With r²SCAN+rVV10 on r²SCAN geometries, we obtain for the recoil ejection of N from the surface of AlN(10-10), with one F on each top Al and one H on each top N (kick along the outward normal to the N atom, which has 4 N-Al bonds to the surface and lies 2.47 Å below the highest atom, 0.93 nm² cell at 0 K) (remark: not checked against measurements) a rigid dissociation energy for loss of neutral N (no atoms relaxed) of 11.87 eV.

With r²SCAN+rVV10 on r²SCAN geometries, we obtain for the recoil ejection of O from the surface of bare rutile SnO$_{2}$ (110) slab (kick 50° from the outward normal at a random open azimuth to the outermost O, which has 2 O-Sn bonds to the surface, 1.29 nm² cell at 0 K) (remark: not checked against measurements; not converged with the k-mesh) a rigid dissociation energy for loss of neutral O (no atoms relaxed) of 5.60 eV.

Calculations on the recoil ejection of Ga from the surface of reconstructed β-Ga$_{2}$O$_{3}$(010) surface, free of adsorbates (PKA: Ga with 4 Ga–O bonds to the surface, depth from topmost atom: 0.29 Å, direction: outward normal, cell: 1.37 nm², temperature: 0 K) with RPBE on r²SCAN geometries (remark: not checked against measurements) yield a rigid dissociation energy for loss of neutral Ga (no atoms relaxed) of 9.94 eV.

Calculations on the recoil ejection of O from the surface of bare α-MoO3(010) (kick along the outward normal to the O atom, which has 2 O-Mo bonds to the surface and lies 1.95 Å below the highest atom, 1.29 nm² cell at 0 K) with RPBE on r²SCAN geometries (remark: not checked against measurements) yield a rigid dissociation energy for loss of neutral O (no atoms relaxed) of 6.71 eV.

Calculations on the recoil ejection of InF from the surface of a-InGaZnO$_{4}$ with each replaced O exchanged for 2 F, 0.9 per nm², starting from the bare surface (kick along the outward normal to the group InF as a whole with ligands that it shared with its neighbours, which has 3 In-O and 1 F-Ga bonds to the surface and whose In lies 1.10 Å below the highest atom, 1.16 nm² cell at 0 K) with RPBE on r²SCAN geometries (remark: not checked against measurements; a learned potential made the glass) yield a rigid separation energy of neutral InF from the surface (no atoms relaxed) of 5.65 eV.

With r²SCAN+rVV10 on r²SCAN geometries, we obtain for the recoil ejection of MoF from the surface of molybdenum (110) (clean starting surface, added fluorine coverage 7.2 nm⁻²) (MoF kicked as a unit along the outward surface normal, shared ligands included, bound by 10 Mo-Mo, 1 Mo-F and 2 F-Mo bonds, Mo 1.40 Å below the topmost atom, 0.84 nm² supercell, T = 0 K) (remark: the same calculation in r2SCAN missed its lab check on differences between elements' cohesive energies) a rigid separation energy of neutral MoF from the surface (no atoms relaxed) of 9.10 eV.

Calculations on the recoil ejection of P from the surface of bare InP(110) (kick 25° from the outward normal at a random open azimuth to the P atom, which has 3 P-In bonds to the surface and lies 0.01 Å below the highest atom, 1.47 nm² cell at 0 K) with RPBE on r²SCAN geometries (remark: not checked against measurements) yield a rigid dissociation energy for loss of neutral P (no atoms relaxed) of 4.83 eV.

Calculations on the recoil ejection of H from the surface of amorphous SiO$_{2}$ functionalized with 2.1 trimethylsilyloxy and 2.1 OH groups per nm² (H atom 3.80 Å below the topmost atom, with 1 H-O bond to the surface, recoil along the outward surface normal, 1.45 nm² cell, 0 K) with HSE06 on r²SCAN geometries (remark: not checked against measurements; a learned potential made the glass) yield a rigid dissociation energy for loss of neutral H (no atoms relaxed) of 5.60 eV.